Calculated properties

AuO3Se (#2) by r²SCAN+D3(BJ) => shear modulus (Hill average) 12.46 GPa, Young's modulus (Hill average) 32.19 GPa, Poisson's ratio (Hill average) 0.292
ordered CaAl1.5In0.5O4 (#6) by PBEsol => shear modulus (Hill average) 72.65 GPa, Young's modulus (Hill average) 186.8 GPa, highest zone-centre vibration of the computed cell 728.7 cm⁻¹, energy of mixing from CaAl2O4 and CaIn2O4 in the P21/m structure 45.82 meV/atom, Poisson's ratio (Hill average) 0.286, longitudinal speed of sound in a polycrystal 7.532 km/s